Calculated properties

KNa₂SbSe₃ [P2₁3, #198], (100) face / r2SCAN+rVV10 / VBM depth below vacuum: 4.9 eV
MnSn3O8 [P2/c], (21-1) surface / r2SCAN+rVV10 / VBM depth below vacuum: 7.0 eV
Sr₂La₃In₂TaO₁₂ [P1̄, #2], (1̄12) face / r²SCAN / VBM depth below vacuum: 5.7 eV
layered perovskite Ca₃Ti₂O₇, (100) face / r²SCAN / VBM depth below vacuum: 4.6 eV
VO₂Cl (vanadium dioxide chloride) [P4/n, #85], (110) face / r2SCAN+rVV10 / VBM depth below vacuum: 8.2 eV
Sb₂SiO₅ [Cmc2₁, #36], (100) face / r²SCAN / VBM depth below vacuum: 7.4 eV
SiAs2Te4 [P42/m], (100) surface / r2SCAN+rVV10 / VBM depth below vacuum: 4.7 eV
TlAsS₃ [Immm, #71], (110) face / r2SCAN+rVV10 / VBM depth below vacuum: 6.2 eV
nickel orthosilicate spinel, (100) face / r²SCAN / VBM depth below vacuum: 6.5 eV
YBiTeO₆ [P2₁2₁2₁, #19], (010) face / r²SCAN / VBM depth below vacuum: 5.8 eV
KNbTe2 [P63/mmc], (11-20) surface / r²SCAN / VBM depth below vacuum: 3.6 eV
Be₃TeSe₂ [Imm2, #44], (100) face / r2SCAN+rVV10 / VBM depth below vacuum: 6.0 eV
YCuI₄ [P4/nbm, #125], (001) face / r2SCAN+D4 / VBM depth below vacuum: 5.7 eV
HgSnF₆ [R3̄, #148], (011̄2) face / r2SCAN+rVV10 / VBM depth below vacuum: 9.8 eV
H₄Si₂C₂OF₂ [Imm2, #44], (010) face / r2SCAN+rVV10 / VBM depth below vacuum: 5.8 eV
CaMg₄Bi₂Te₂ [P3̄m1, #164], (0001) face / r2SCAN+rVV10 / VBM depth below vacuum: 4.9 eV
Ca₃MoO₆ [R3̄, #148], (213̄4) face / r²SCAN / VBM depth below vacuum: 4.6 eV
NbO(PO4) [Pna21], (100) surface / r²SCAN / VBM depth below vacuum: 8.8 eV
TeI [P-3m1], (0001) surface / r2SCAN+D4 / VBM depth below vacuum: 6.0 eV
GeMoO₄ [P2₁2₁2, #18], (101) face / r2SCAN+U / VBM depth below vacuum: 6.2 eV
bismuthinite (bismuth sulfide), (100) face / r2SCAN+rVV10 / VBM depth below vacuum: 5.8 eV
NaCaSbO4 [P21/c], (011) surface / r²SCAN / VBM depth below vacuum: 4.7 eV
alpha-tin monoxide, (001) face / r2SCAN+rVV10 / VBM depth below vacuum: 4.4 eV [measured: SnO (P4/nmm): ionisation energy 4.65 eV (film, p-type, measured in air, photoelectron spectroscopy in air)]
Ho3CuSiSe7 [P63], (10-10) surface / r²SCAN (remark: 4f levels left out) / VBM depth below vacuum: 5.6 eV